Simulation summary

Q: What does B3LYP-D4/C-PCM with no outer waters give for the [Cu(CH₂N₅)₂(OH)(H₂O)₂]⁻ anion in water (square pyramidal, doublet, ligand bound by 2 ring N; ligand, in any protonation state: 5-aminotetrazolate)?
A: The shortest bond length from Cu to the ligand's ring N is 1.988 Å, the longest bond length from Cu to the ligand's ring N is 1.993 Å, the Cu–O distance to the hydroxido ligand is 1.932 Å, the shortest Cu–O(water) distance is 2.120 Å and the greatest copper–oxygen bond length to an aqua ligand is 2.530 Å.